{"formula": "BiMn", "sg": "P63/mmc", "case": "(11-20) surface plane, 8.4 Å thick", "xc": "GGA-PBEsol", "E_surf [J/m2]": 0.91}
{"formula": "ordered Ba0.5Ca0.5Si2", "sg": "C2221", "case": "(110) surface plane, 19.5 Å thick", "xc": "PET-OMAD-S (machine-learned potential)", "E_surf [J/m2]": 0.65}
{"formula": "ordered NiP0.5As0.5", "sg": "P-6m2", "case": "(11-20) surface plane, 3.5 Å thick", "xc": "GGA-PBEsol", "E_surf [J/m2]": 0.82}
{"formula": "Ni4Fe", "sg": "C2/m", "case": "(100) surface plane, 7.2 Å thick", "xc": "GGA-PBE", "E_surf [J/m2]": 2.28}
{"formula": "ordered Sn0.5Ge0.5Se0.5Te0.5", "sg": "R3m", "case": "(11-20) surface plane, 8.4 Å thick", "xc": "WC", "remark": "doubtful: it includes the strain energy of another functional's geometry", "E_surf [J/m2]": 0.33}
{"formula": "Al3Ag", "sg": "C2/m", "case": "(001) surface plane, 14.4 Å thick", "xc": "GGA-PBEsol", "E_surf [J/m2]": 1.05}
{"formula": "In2YN3", "sg": "Immm", "case": "(010) surface plane, 4.8 Å thick", "xc": "GGA-PBEsol", "E_surf [J/m2]": 0.91}
{"formula": "ordered Cd0.5Hg0.5Se0.5Te0.5", "sg": "P3m1", "case": "(11-20) surface plane, 8.9 Å thick", "xc": "GGA-PBEsol", "E_surf [J/m2]": 0.17}
{"formula": "MnP-type NiSi", "sg": "Pnma", "case": "(001) surface plane, 5.6 Å thick", "xc": "GGA-PBEsol", "remark": "doubtful: it includes the strain energy of another functional's geometry", "E_surf [J/m2]": 2.14}
{"formula": "SiC", "sg": "C2/m", "case": "(100) surface, 10.0 Å film", "lab value": "SiC (phase not stated): mean surface energy 2.8 J/m² (ceramic)", "xc": "PET-OMat-S (machine-learned potential)", "E_surf [J/m2]": 1.34}
{"formula": "ZnCaF4", "sg": "I41/a", "case": "(001) surface plane, 5.5 Å thick", "xc": "PET-MAD-S 1.6 (machine-learned potential)", "E_surf [J/m2]": 0.61}
{"formula": "ordered PbS0.5Se0.5", "sg": "R-3m", "case": "(11-20) surface plane, 4.3 Å thick", "xc": "PET-OMat-S (machine-learned potential)", "E_surf [J/m2]": 0.18}
{"formula": "In3Ag2", "sg": "P-3m1", "case": "(10-10) surface plane, 12.2 Å thick", "xc": "AM05", "remark": "doubtful: it includes the strain energy of another functional's geometry", "E_surf [J/m2]": 0.67}
{"formula": "ordered CdS0.5Se0.5", "sg": "R3m", "case": "(11-20) surface plane, 6.4 Å thick", "xc": "DFT-LDA", "remark": "doubtful: it includes the strain energy of another functional's geometry", "E_surf [J/m2]": 0.48}
{"formula": "pyrite-type IrO2", "case": "(001) surface plane, 4.9 Å thick", "xc": "GGA-PBEsol", "E_surf [J/m2]": 1.92}
{"formula": "delta-TiN", "case": "(001) surface plane, 8.5 Å thick", "xc": "GGA-PBE", "E_surf [J/m2]": 1.32}